First-principles data

Crystal	Case	Functional	Magnetization M [μ_B/atom]	observed
Fe3Al	film, in (110) orientation,, approx. thickness 8 Å, Li instead of the outermost Fe	DFT-PBEsol	0.8	-
Heusler MnAu2Al	-	DFT (LDA)	1.0	saturation moment per atom 0.775 μB